DFT results

r²SCAN+rVV10 predicts that LiHgO (C2/m) has a minimum Li–O interatomic distance of 1.89 angstrom and a minimum Hg–O interatomic distance of 2.08 angstrom. r²SCAN+rVV10 predicts that (NH₄)₂HgCl₄·H₂O (No. 55) has a minimum H–O interatomic distance of 0.98 angstrom, a minimum N–H interatomic distance of 1.02 angstrom, a minimum H–Cl interatomic distance of 2.16 angstrom and a minimum Hg–Cl interatomic distance of 2.42 angstrom. r²SCAN gives Ga₆Sc₂La (No. 191) a Ga–Ga nearest-neighbor distance of 2.35 angstrom, a minimum Sc–Ga interatomic distance of 3.14 angstrom and a minimum La–Ga interatomic distance of 3.18 angstrom. r²SCAN predicts that La₂PbCaO₆ (No. 146) has a minimum Pb–O interatomic distance of 2.16 angstrom, a minimum Ca–O interatomic distance of 2.28 angstrom and a minimum La–O interatomic distance of 2.36 angstrom. r²SCAN+rVV10 predicts that AlC₃NS₂Cl₅ (No. 2) has a minimum C–N interatomic distance of 1.34 angstrom, a C–C nearest-neighbor distance of 1.39 angstrom, a minimum N–S interatomic distance of 1.56 angstrom, a minimum C–Cl interatomic distance of 1.69 angstrom, a minimum C–S interatomic distance of 1.71 angstrom and a minimum Al–Cl interatomic distance of 2.14 angstrom. r²SCAN+U+rVV10 gives TiTl₂LiBr₆ (No. 12) a minimum Ti–Br interatomic distance of 2.57 angstrom, a minimum Li–Br interatomic distance of 2.63 angstrom and a minimum Tl–Br interatomic distance of 3.37 angstrom. r²SCAN predicts that Sr2PdGaN (P21/m) has a minimum Ga–N interatomic distance of 1.89 angstrom, a minimum Pd–Ga interatomic distance of 2.42 angstrom and a minimum Sr–N interatomic distance of 2.54 angstrom. r²SCAN predicts that La₂Sb₂O₇ (No. 1) has a minimum Sb–O interatomic distance of 1.96 angstrom and a minimum La–O interatomic distance of 2.29 angstrom. r²SCAN+rVV10 predicts that TaAgTe₄ (No. 2) has a minimum Ag–Te interatomic distance of 2.76 angstrom and a minimum Ta–Te interatomic distance of 2.85 angstrom. r²SCAN gives Ir₇W (No. 225) an Ir–Ir nearest-neighbor distance of 2.73 angstrom and a minimum W–Ir interatomic distance of 2.73 angstrom. r²SCAN+rVV10 predicts that MgBaSbH (No. 156) has a minimum Mg–H interatomic distance of 1.91 angstrom, a minimum Ba–H interatomic distance of 2.77 angstrom and a minimum Mg–Sb interatomic distance of 2.79 angstrom. r²SCAN predicts that NaPTeO₅ (No. 2) has a minimum P–O interatomic distance of 1.50 angstrom, a minimum Te–O interatomic distance of 1.92 angstrom and a minimum Na–O interatomic distance of 2.30 angstrom. r²SCAN+rVV10 predicts that Bi₃Ba (No. 12) has a Bi–Bi nearest-neighbor distance of 3.01 angstrom and a minimum Ba–Bi interatomic distance of 3.55 angstrom. r²SCAN+U predicts that UInTl₂I₆ (No. 146) has a minimum U–I interatomic distance of 3.15 angstrom, a minimum In–I interatomic distance of 3.42 angstrom and a minimum Tl–I interatomic distance of 3.51 angstrom. r²SCAN+rVV10 predicts that CdTl₃K₃I₈ (No. 166) has a minimum Cd–I interatomic distance of 3.04 angstrom, a minimum K–I interatomic distance of 3.45 angstrom and a minimum Tl–I interatomic distance of 3.47 angstrom. r²SCAN predicts that Mo₄W₅ (No. 12) has a minimum W–Mo interatomic distance of 2.73 angstrom. r²SCAN+rVV10 gives HfRb₂I₄Br₂ (No. 139) a minimum Hf–Br interatomic distance of 2.57 angstrom, a minimum Hf–I interatomic distance of 2.86 angstrom and a minimum Rb–I interatomic distance of 3.90 angstrom. r²SCAN predicts that MnY₃Na₃S₈ (No. 166) has a minimum Mn–S interatomic distance of 2.44 angstrom, a minimum Y–S interatomic distance of 2.71 angstrom and a minimum Na–S interatomic distance of 2.87 angstrom. r²SCAN predicts that Y4AgInO (Cmcm) has a minimum Y–O interatomic distance of 2.36 angstrom, a minimum Y–Ag interatomic distance of 2.83 angstrom and a minimum Y–In interatomic distance of 3.02 angstrom. r²SCAN+rVV10 gives BiSrSe₃ (No. 19) a Se–Se nearest-neighbor distance of 2.44 angstrom, a minimum Bi–Se interatomic distance of 2.66 angstrom and a minimum Sr–Se interatomic distance of 3.07 angstrom. r²SCAN predicts that Ga₄Ni₃Ca₂ (No. 69) has a minimum Ni–Ga interatomic distance of 2.42 angstrom and a minimum Ca–Ga interatomic distance of 2.99 angstrom. r²SCAN+rVV10 predicts that In₂SrBa₂Sb₄ (No. 12) has a minimum In–Sb interatomic distance of 2.81 angstrom, a minimum Sr–Sb interatomic distance of 3.35 angstrom and a minimum Ba–Sb interatomic distance of 3.54 angstrom. r²SCAN predicts that W4Cr3 (P6/mmm) has a Cr–Cr nearest-neighbor distance of 2.39 angstrom and a W–W nearest-neighbor distance of 2.46 angstrom. r²SCAN predicts that RuCrV (No. 129) has a minimum V–Ru interatomic distance of 2.48 angstrom and a Cr–Cr nearest-neighbor distance of 2.51 angstrom.